First-principles data

Formula  Theory  Remark  E − E$_{bulk}$(rutile, P42/mnm) [meV per cation]
bulk α-PbO2-type (Pbcn) TiO2  r²SCAN+rVV10  not checked against measurements; these methods wrongly put other TiO2 phases below rutile  -26.6